Calculated properties

At the r²SCAN+rVV10 level, the reaction NH2* → NH2(g) (desorption of a radical) at a surface Si atom at a step's edge on H-precovered 4H-SiC(000-1) surface with bilayer steps, bare only where the reaction needs open sites (H on an adjacent Si, 2.62 nm² surface cell) shows a length of the Si-N bond before it breaks of 1.72 Å.